non-crystalline In-Zn oxide of metal composition In:Zn = 5:1, O atom (bonded to 4 In; 2.71 Å from the defect) at an O vacancy holding two H (charge 0; as two H on metals; the missing O was bonded to 3 In; nearest metals In at 1.8 Å, In at 2.3 Å, In at 2.4 Å, In at 3.1 Å and In at 3.3 Å) | r2SCAN meta-GGA (remark: such values missed their lab check; a learned potential made the glass) | quadrupole coupling C_Q of ¹⁷O: 2.57 MHz | field-gradient asymmetry η: 0.12
amorphous In-Ga-Zn-O (In:Ga:Zn = 1:4:1), O atom (bonded to 3 Ga; 2.62 Å from the defect) at an O vacancy holding one H (charge -1; as H on metal; the missing O was bonded to 2 Ga and 1 Zn; nearest metals Ga at 1.3 Å, Ga at 1.7 Å, Zn at 2.1 Å, Ga at 3.0 Å and Ga at 3.5 Å) | HSE06 on r²SCAN geometries (remark: such values missed their lab check; a learned potential made the glass; metals trap two of the electrons, and in HSE06 such forms are almost never as stable as charge +1) | quadrupole coupling C_Q of ¹⁷O: 5.54 MHz
amorphous In-Ga-Zn-O (In:Ga:Zn = 10:1:1), O atom (bonded to 4 In; 3.13 Å from the defect) at interstitial H (charge -1; as H on metal; nearest metals In at 1.8 Å, In at 2.8 Å, Zn at 2.9 Å, Ga at 3.2 Å and In at 3.2 Å) | LAK on r²SCAN geometries (remark: such values missed their lab check; a learned potential made the glass; usually not the lowest form at this charge; includes a lasting rearrangement of the glass) | quadrupole coupling C_Q of ¹⁷O: -1.68 MHz
amorphous In-Ga-Zn-O (In:Ga:Zn = 1:2:1), O atom (bonded to 2 In and 1 Ga; 3.82 Å from the defect) at interstitial H (charge -1; as a hydroxyl; nearest metals In at 2.7 Å, In at 2.9 Å, Ga at 3.1 Å, Ga at 3.2 Å and In at 3.2 Å) | r2SCAN meta-GGA (remark: such values missed their lab check; a learned potential made the glass; metals trap two of the electrons, and in HSE06 such forms are almost never as stable as charge +1; includes a lasting rearrangement of the glass) | quadrupole coupling C_Q of ¹⁷O: 3.70 MHz | field-gradient asymmetry η: 0.27
amorphous In-Ga-Zn-O (In:Ga:Zn = 3:2:1), O atom (bonded to 2 In and 1 Zn; to 3 In without the defect; 3.32 Å from the defect) at an O vacancy (charge 0; the missing O was bonded to 4 In; nearest metals In at 1.7 Å, In at 2.1 Å, In at 2.1 Å, In at 2.3 Å and Ga at 3.3 Å) | LAK on r²SCAN geometries (remark: such values missed their lab check; a learned potential made the glass) | quadrupole coupling C_Q of ¹⁷O: 4.97 MHz
non-crystalline In-Zn oxide of metal composition In:Zn = 1:2, O atom (bonded to 1 In and 3 Zn; 4.00 Å from the defect) at an O vacancy holding two H (charge 0; as two H on metals; the missing O was bonded to 1 In and 3 Zn; nearest metals Zn at 1.9 Å, Zn at 2.0 Å, In at 2.1 Å, Zn at 2.7 Å and Zn at 2.9 Å) | HSE06 on r²SCAN geometries (remark: such values missed their lab check; a learned potential made the glass) | quadrupole coupling C_Q of ¹⁷O: -4.49 MHz
non-crystalline Ga-Zn oxide of metal composition Ga:Zn = 1:1, O atom (bonded to 2 Ga and 2 Zn; 3.09 Å from the defect) at an O vacancy (charge +2; the missing O was bonded to 2 Ga and 1 Zn; nearest metals Ga at 1.9 Å, Zn at 2.0 Å, Ga at 2.7 Å, Ga at 3.3 Å and Zn at 3.4 Å) | LAK on r²SCAN geometries (remark: such values missed their lab check; a learned potential made the glass) | quadrupole coupling C_Q of ¹⁷O: -2.13 MHz
non-crystalline In-Zn oxide of metal composition In:Zn = 1:1, O atom (bonded to 1 In and 3 Zn; 2.72 Å from the defect) at an O vacancy holding one H (charge +1; as H on metal; the missing O was bonded to 3 In; nearest metals In at 1.9 Å, In at 2.3 Å, In at 2.6 Å, Zn at 3.3 Å and Zn at 3.3 Å) | HSE06 on r²SCAN geometries (remark: such values missed their lab check; a learned potential made the glass; includes a lasting rearrangement of the glass) | quadrupole coupling C_Q of ¹⁷O: 1.22 MHz